A surface Zr atom (bonded to 6 O and H; 0.9 Å below the adsorbate-free surface's top heavy atom) beside intact adsorbed SiH3(NiPr2) on bare monoclinic ZrO2(-111) (coverage 0.75 per nm²) was studied in PBEsol ΔSCF on r2SCAN+rVV10 geometries (remark: its lab check passed, but had no case like this; its calibration, in a metal, may not carry over; less sure for a transition metal in a compound), where its core-level Zr 3d5/2 binding energy (from the vacuum level of the adsorbate-free surface, calibrated to one measured line) equals 186.02 eV.